pyridine adsorbed on bare Cu2O(111), non-dissociative adsorption, θ = 0.81 nm⁻² / r²SCAN+rVV10 / shortest bond from adsorbate N to surface Cu 1.88 Å / largest change in C-N bond length on adsorption 0.014 Å
a single Rh adatom at a B step (with a triangular microfacet), with Bi in every second site of its edge, of Rh(111) / PBEsol (remark: the same calculation in r2SCAN+rVV10 missed its lab check on barriers; the added element's arrangement is assumed) / hopping barrier on the upper terrace 0.194 eV